r²SCAN+rVV10 run on RbSrAu2Sb2 [#164] finished: volume = 31 Å³ per atom
r²SCAN, of the electrons alone, at long wavelengths run on TlLu(SO4)2 [#147] finished: birefringence = 0.010, refractive index = 1.673
DFT (r2SCAN) run on K3Na2F5 [#139] finished: volume = 17 Å³ per atom
DFT (r2SCAN) run on K2CuNbSe4 [#70] finished: electronic permittivity = 5.07
r²SCAN+rVV10 run on KNaTe [#62] finished: density = 3.16 g/cm³, energy above competing phases = -53 meV/atom, cohesive energy = 2.73 eV/atom
DFT (r2SCAN) run on BaCu2As2 [#129] finished: volume = 20 Å³ per atom
DFT (r2SCAN) run on ZrFeCo [#74] finished: volume = 14 Å³ per atom
r²SCAN, from the optical spectrum run on hafnium tritelluride [#11] finished: plasma energy of the free electrons = 3.89 eV
DFT (r2SCAN) run on AuGa9 [#155] finished: density = 7.07 g/cm³, energy above competing phases = 179 meV/atom, cohesive energy = 2.79 eV/atom, states at Fermi level = 0.37 per eV per atom
DFT (r2SCAN) run on LiAgSe [#129] finished: formation energy = -0.8 eV per atom
r²SCAN+rVV10 run on Tl3VSe4 [#217] finished: volume = 29 Å³ per atom
r²SCAN+rVV10 run on LiGe2SbTe4 [#65] finished: formation energy = -0.3 eV per atom